Calculated properties

YMnF7 in P2_1/c was studied in r²SCAN+U, where its electrons per atom (filled shells, Y 4d) equals 0.9, its band centre from the valence band top (filled shells, Y 4d) equals -2.51 eV, its electrons per atom (filled shells, Mn 3d) equals 4.5, its band centre from the valence band top (filled shells, Mn 3d) equals -3.50 eV, its electrons per atom (filled shells, F 2p) equals 5.5 and its band centre from the valence band top (filled shells, F 2p) equals -1.80 eV.
Within r2SCAN meta-GGA, V4ZnGaN2 in P-6m2 is found to have an electrons per atom (filled shells, V 3d) of 3.8, a band centre from the Fermi level (filled shells, V 3d) of -2.56 eV, an electrons per atom (filled shells, Zn 3d) of 9.9, a band centre from the Fermi level (filled shells, Zn 3d) of -7.20 eV, an electrons per atom (filled shells, Ga 4s) of 1.1 and a band centre from the Fermi level (filled shells, Ga 4s) of -6.93 eV.
Pd3Pt2In in P21/m was studied in r2SCAN meta-GGA, where its electrons per atom (filled shells, In 5p) equals 2.0 and its band centre from the Fermi level (filled shells, In 5p) equals -4.02 eV.
Within r2SCAN meta-GGA, Ag5BiF8 in I-4 is found to have an electrons per atom (filled shells, Ag 4d) of 9.9, a band centre from the valence band top (filled shells, Ag 4d) of -1.22 eV, an electrons per atom (filled shells, Bi 6s) of 1.9, a band centre from the valence band top (filled shells, Bi 6s) of -8.17 eV, an electrons per atom (filled shells, Bi 6p) of 1.0 and a band centre from the valence band top (filled shells, Bi 6p) of -5.15 eV.